First-principles data

Within PBEsol, Ba2CaGa2P4 in C2/m, #12 (remark: doubtful: the gap is so narrow that the bands may be crossed or inverted) is found to have a calculated Eg of 0.11 eV.
Within HSE06, the (11-20) surface of Mg2Pb3S3Se2 in R3m (4.0 Å film) is found to have a calculated Eg of 3.12 eV.
Cd2OTe in I-42d, #122 was studied in LDA, where its calculated Eg equals 0.00 eV.
Within HSE06, a C2NNbTi2(100) slab in I4mm, #107 (thickness t = 9.2 Å) is found to have a calculated Eg of 0.00 eV.
The (100) surface of BaPd2InAl in P4/nmm (6.8 Å film) was studied in HSE06, where its calculated Eg equals 0.00 eV.
MgSTe3Zn3 in Amm2, #38 was studied in M06-2X, where its calculated Eg equals 3.93 eV.
an Ag2Al2Co(11-20) slab in R3m, #160 (thickness t = 7.0 Å) was studied in HSE06, where its calculated Eg equals 0.00 eV.
Within HSE06+D3, HI2Sc in Cmcm, #63 is found to have a calculated Eg of 2.93 eV.
The (001) surface of LaFeF6 in Fm-3m (12.8 Å film) was studied in HSE12, where its calculated Eg equals 5.02 eV.
Within HSE06, a Cd2PbSeTe2(010) slab in Cm, #8 (thickness t = 6.8 Å) is found to have a calculated Eg of 1.87 eV.
Within r²SCAN+SOC, Cu2LaSbSn in P4/nmm, #129 is found to have a calculated Eg of 0.00 eV.
Within HISS, an AgIn2Ni2(10-10) slab in P-3m1, #164 (thickness t = 11.2 Å) is found to have a calculated Eg of 0.00 eV.
Within r²SCAN, Al2InPdRh2Zr3 in Amm2, #38 is found to have a calculated Eg of 0.00 eV.
La3LuTe2SeS in Pm was studied in LDA, where its calculated Eg equals 0.00 eV.
La2SbTe3 in P4/nmm was studied in HSE06, where its calculated Eg equals 0.00 eV.
Ru2Ta3W in P4/mmm, #123 was studied in HSE06, where its calculated Eg equals 0.00 eV.
In experiments on bulk CoPS (pyrite-type derivative, tetragonal), the band gap is 0.4 eV (298 K). Within r²SCAN+rVV10, the (010) surface of CoPS in P21/c (8.0 Å film) (remark: doubtful: the gap is so narrow that the bands may be crossed or inverted) is found to have a calculated Eg of 0.05 eV.
NbSiC2 in Pmn21 was studied in HSE06, where its calculated Eg equals 0.00 eV.
a GaNiPt(100) slab in C2/m, #12 (thickness t = 12.0 Å) was studied in r²SCAN, where its calculated Eg equals 0.00 eV.
Within GW (G0W0 from HSE06), NaLiAl2Se4 in I-4 is found to have a calculated Eg of 4.85 eV.
Within SCAN, the (11-20) surface of MgCN2 in R-3m (4.9 Å film) is found to have a calculated Eg of 3.57 eV.
Within HSE06, the (101) surface of ZrTiPd in P4/mmm (12.2 Å film) is found to have a calculated Eg of 0.00 eV.
In the lab, bulk SrPd2Sb2 (CaBe2Ge2 type, P4/nmm) shows a band gap of 0 eV (a metal, no gap). Within HSE06, the (100) surface of SrPd2Sb2 in P4/nmm (13.9 Å film) is found to have a calculated Eg of 0.00 eV.
Within r²SCAN, the (11-20) surface of Y2InP in R-3m (3.9 Å film) is found to have a calculated Eg of 0.00 eV.
Within PBEsol, GaRhY in Pnma, #62 is found to have a calculated Eg of 0.00 eV.
Sr5Ga2 in C2/c was studied in optB88-vdW, where its calculated Eg equals 0.00 eV.
Within HSE06, In2IrO6 in P42/mnm, #136 (remark: doubtful) is found to have a calculated Eg of 1.02 eV.
Within HSE06+D3, a sheet of BrH3O in R3m, #160 (1-layer-thick film) is found to have a calculated Eg of 6.42 eV.
A sheet of Se12Ta7 in C2/m, #12 (2-layer) was studied in HSE06+D3(BJ), where its calculated Eg equals 0.00 eV.
Within HISS+SOC, an AsBaTl(11-20) slab in P3m1, #156 (thickness t = 9.2 Å) is found to have a calculated Eg of 1.06 eV.
A (001) film of CaIn2Ir4Sn4 (roughly 14 angstroms thick, using the ordered phase's crystallographic axes) was studied in r²SCAN, where its calculated Eg equals 0.00 eV.
a CoSi3Zr(100) slab in Cmmm, #65 (thickness t = 7.6 Å) was studied in HSE06, where its calculated Eg equals 0.00 eV.